Calculated properties

Task: estimate the SOGGA result for TaTiCo2 (Pmmm) (Pmmm atomic arrangement) (remark: doubtful).
Answer: formation energy -0.24 eV/atom

Q: What does DFT-r2SCAN give for Sn2GeSe3 (C2/c)?
A: The formation energy is -0.31 eV/atom.

Task: estimate the BEEF-vdW result for Ta2Sb2SO (P-1) (remark: doubtful: it includes the strain energy of another functional's geometry).
Answer: formation energy -0.64 eV/atom

Task: estimate the DFT-PBEsol result for Zn6Sn (R-3m).
Answer: formation energy 0.11 eV/atom

Q: What does PET-OMat-S (machine-learned potential) give for Ba2PdGa3 (Fmmm)?
A: The formation energy is -0.52 eV/atom.

Task: estimate the DFT-PBEsol result for ZrNbSi4C6 (Pmm2).
Answer: formation energy -0.06 eV/atom

Q: What does DFT-PBEsol give for Ni2Al3 (I4/mmm)?
A: The formation energy is -0.51 eV/atom.
As measured, Ni2Al3 (hexagonal, P-3m1) has a formation enthalpy of -282.4 kJ/mol (298 K).

Q: What does AM05 give for Be4FeGe (F-43m)?
A: The formation energy is -0.13 eV/atom.

Task: estimate the BEEF-vdW result for PtNi4 (Immm) (remark: doubtful: it includes the strain energy of another functional's geometry).
Answer: formation energy -0.01 eV/atom

Task: estimate the DFT (LDA) result for Al2Co5Ni (I4/mmm).
Answer: formation energy -0.24 eV/atom

Q: What does optPBE-vdW give for CsRbNiI5 (Imm2) (remark: doubtful: it includes the strain energy of another functional's geometry)?
A: The formation energy is -1.13 eV/atom.

Q: What does MACE-MPA-0 (machine-learned potential) give for Ni2AuAl (F-43m)?
A: The formation energy is -0.26 eV/atom.

Q: What does MS2 give for AgRu (Pm-3m)?
A: The formation energy is 0.93 eV/atom.

Q: What does DFT-HSE06 give for PtAg6 (I4/mmm) (remark: doubtful: it includes the strain energy of another functional's geometry)?
A: The formation energy is 0.01 eV/atom.

Q: What does DFT-HSE06 give for Mg2In3GaO8 (R-3m) (remark: doubtful: it includes the strain energy of another functional's geometry)?
A: The formation energy is -2.02 eV/atom.

Q: What does DFT-r2SCAN give for Ti8In (I4/mmm)?
A: The formation energy is -0.07 eV/atom.

Task: estimate the PET-MAD-S 1.6+D3(BJ) (machine-learned potential) result for MgAg2SnTe4 (Aem2).
Answer: formation energy -0.36 eV/atom

Task: estimate the DFT-r2SCAN result for ordered Al0.25Sc0.5In0.25N (P2/m).
Answer: formation energy -1.34 eV/atom

Task: estimate the rev-vdW-DF2 result for TaNb5N6 (R3) (remark: doubtful: it includes the strain energy of another functional's geometry).
Answer: formation energy -0.91 eV/atom

Q: What does DFT-PBEsol give for In3SiN (Cmcm)?
A: The formation energy is 0.35 eV/atom.

Q: What does MS-B86bl give for La2Ni3MnGa4 (P-4m2) (remark: doubtful: it includes the strain energy of another functional's geometry)?
A: The formation energy is -0.51 eV/atom.

Task: estimate the AM05 result for MoMnNi2 (I4/mmm).
Answer: formation energy -0.05 eV/atom

Q: What does DFT-HSE06 give for ordered In0.5Al0.5Ni (P4/mmm)?
A: The formation energy is -0.45 eV/atom.

Q: What does SevenNet-0 (machine-learned potential) give for CsNa2Bi (R3m)?
A: The formation energy is -0.37 eV/atom.